First-principles data

[PBEsol on r²SCAN geometries] α-cristobalite SiO2(101), 4.9 ≡Si–OH per nm², one impact of a neutral 50 eV Ar atom, incident along the normal, on a line that passes 0.60 Å from H 0.1 Å above the top and 1.31 Å from O 0.3 Å below the top, slab at 0 K, at the moment of the greatest force on the projectile (remark: not checked against measurements; one trajectory, not a mean): E_pot − E_pot(slab at rest, projectile at ∞) = 25.23 eV
[RPBE on r²SCAN geometries] Mo(110) covered by a half-monolayer O adlayer in threefold hollows, (2×1) periodicity, one impact of a neutral 15 eV Ar atom, incident along the normal, on a line that passes 0.97 Å from Mo 0.1 Å below the top and 1.70 Å from Mo at the top, slab at 0 K, at the moment of the greatest force on the projectile (remark: not checked against measurements; one trajectory, not a mean): E_pot − E_pot(slab at rest, projectile at ∞) = 10.62 eV